At the optB88-vdW//rev-vdW-DF2 level, the reaction MoHCp(CO)3* + O* → MoH(CO)3* + cyclo[CH(O)CHCHCHCH]* on Mo(110) (remark: this method puts whole depositions too far uphill) shows a ΔEr (each adsorbed species calculated separately) of 1.57 eV.
According to rev-vdW-DF2//r2SCAN+rVV10, the reaction HfCp(NMe2)3 → Hf(C5H5)(NMe2)2* + NMe2* (HfCp(NMe2)3 = (cyclopentadienyl)tris(dimethylamido)hafnium) at a full inhibitor layer of butylamine (bound by BuNH2 → C4H10N* + ½ H2; 2.5 per nm²) on bare Ru(0001) surface (surface cell area 1.57 nm²) (remark: not checked against measurements; the inhibitors move aside, over an unknown barrier) has a reaction energy with the products still adsorbed, referenced to the separated reactants of 0.36 eV.